First-principles data

Si: the Si(001) surface with 2 Cl and 1 O added, structure d5744c / PBEsol / energy from the start -0.71 eV